When ZrGe2N4 (R3m) is calculated with DFT (PBEsol), the theoretical widest gap near the Fermi level is 0.957 eV and the theoretical gap between filled and empty levels is 0.957 eV.
We ran DFT-LDA on a Ga-on-Cd substitution (Ga_Cd) in zinc-blende cadmium(II) selenide (F-43m) (1-in-16 replacement) and found that its theoretical widest gap near the Fermi level is 0.225 eV and its theoretical gap between filled and empty levels is 0.000 eV. Experimentally, undoped CdSe (zincblende, F-43m) has a band gap of 1.67 eV.
We ran DFT-LDA on a Ga-on-Si substitution (Ga_Si) in Zn2Si2PAs3 (C2) (1-in-12 replacement) and found that its theoretical widest gap near the Fermi level is 1.070 eV and its theoretical gap between filled and empty levels is 0.000 eV.
We ran DD-RSH-CAM on MgCdTe2 (Pmc2_1) and found that its theoretical widest gap near the Fermi level is 2.841 eV and its theoretical gap between filled and empty levels is 2.841 eV.
We ran HSE06 hybrid DFT on a neutral vacancy on the O sublattice (V_O) (site 3 of 3) in double perovskite LiLa2MoO6 (40-atom supercell) and found that its theoretical widest gap near the Fermi level is 2.038 eV, its theoretical gap between filled and empty levels is 1.565 eV and its net spin moment of the cell is 6 μB.
We ran HSE06 hybrid DFT on a Zr-on-Ta substitution (Zr_Ta) in K3Ta2BiO9 (P-3m1) (1-in-4 replacement) and found that its theoretical widest gap near the Fermi level is 2.763 eV, its theoretical gap between filled and empty levels is 0.000 eV and its largest spin moment on one atom is 0.181 μB.
We ran r2SCAN50 on Ba3NiN2O (P4/mmm) and found that its theoretical widest gap near the Fermi level is 3.976 eV, its theoretical gap between filled and empty levels is 3.976 eV and its largest spin moment on one atom is 1.472 μB.
When NaBC (P6_3/mmc) is calculated with HSE06 hybrid DFT, the theoretical widest gap near the Fermi level is 1.701 eV and the theoretical gap between filled and empty levels is 1.701 eV.
We ran HSE06 hybrid DFT on a neutral S-on-Te antisite defect (S_Te) in Ga2STe2 (Imm2) (35-atom supercell) and found that its theoretical widest gap near the Fermi level is 2.361 eV and its theoretical gap between filled and empty levels is 2.361 eV.
When an In-on-Ca substitution (In_Ca) (8-fold site) in Ca4IrO6 (R-3c) (1-in-16 replacement) is calculated with r2SCAN0, the theoretical widest gap near the Fermi level is 1.636 eV, the theoretical gap between filled and empty levels is 0.846 eV, the net spin moment of the cell is 3 μB and the largest spin moment on one atom is 0.595 μB.
We ran HSE06 hybrid DFT on FeGe11N12O6 (P1) and found that its theoretical widest gap near the Fermi level is 2.073 eV, its theoretical gap between filled and empty levels is 1.242 eV and its largest spin moment on one atom is 3.694 μB.
We ran SOGGA11-X on a neutral vacancy on the La sublattice (V_La) in La2FeAlO6 (I4/m) (40-atom supercell) (remark: not the ground state; doubtful) and found that its theoretical widest gap near the Fermi level is 1.611 eV and its theoretical gap between filled and empty levels is 0.000 eV.
We ran HSE06 hybrid DFT on a neutral vacancy on the S sublattice (V_S) in KBiSSe (R3m) (28-atom supercell) and found that its theoretical widest gap near the Fermi level is 1.302 eV and its theoretical gap between filled and empty levels is 1.302 eV.
We ran HSE06 hybrid DFT on an I-on-Br substitution (I_Br) (next to 2 Lu) in a sheet of LuScS2Br2 (1-in-12 replacement) and found that its theoretical widest gap near the Fermi level is 3.390 eV and its theoretical gap between filled and empty levels is 3.390 eV.
When neutral interstitial Cl (Cl_i) in RbLi2YCl6 (R-3) (40-atom supercell) is calculated with HSE06 hybrid DFT, the theoretical widest gap near the Fermi level is 4.123 eV, the theoretical gap between filled and empty levels is 2.303 eV, the net spin moment of the cell is 1 μB and the largest spin moment on one atom is 0.479 μB.
We ran RS-DDH on Cs2IrOCl5 (Cmcm) and found that its theoretical widest gap near the Fermi level is 3.694 eV, its theoretical gap between filled and empty levels is 3.694 eV and its largest spin moment on one atom is 0.861 μB.